DFT results

Task: estimate the DFT-PBEsol result for the band of the O-H stretch of hydrogen-bonded OH bonded to Hf and Si (one mode per cell) at the reacting site before the step O-HfBr3* + H → O-HfBr2* + HBr (earlier: HfBr4 binds at O-H and loses Br as HBr) on α-cristobalite SiO₂(101) surface with 4.9 single silanol groups per nm² (simulation cell of 1.6 nm²) (remark: not checked against measurements; rough, from few k-points).
Answer: sum of the two in-plane components of the infrared intensity per cell 880 km/mol

Q: What does DFT-PBEsol give for the band of the antisymmetric N-C stretch of CH3 bonded to N (mixed with the bend of CH bonded to two C and Hf; rock of CH3 bonded to N; the 3rd highest in wavenumber of 3 such; one mode per cell) at the reacting site after the step HfCp(NMe2)3 → Hf(C5H5)(NMe2)2* + NMe2* on bare p(2x2) Si(100) slab with buckled Si–Si dimers (simulation cell of 1.2 nm²) (remark: not checked against measurements; the product may have lower forms; rough, from few k-points)?
A: The sum of the two in-plane components of the infrared intensity per cell is 5.8 km/mol.

Task: estimate the rev-vdW-DF2 result for the band of the C-C stretch of CH3 bonded to C (mixed with the rock of CH3 bonded to N; the highest in wavenumber of 3 such; one mode per cell) at the reacting site after the step Hf(NEtMe)4 → Hf(NEtMe)3* + NEtMe* on bare p(2x2) Ge(100) slab with buckled Ge–Ge dimers (simulation cell of 1.3 nm²) (remark: not checked against measurements; the product may have lower forms).
Answer: infrared intensity I⊥ (per cell, field perpendicular to the surface plane) 0.0 km/mol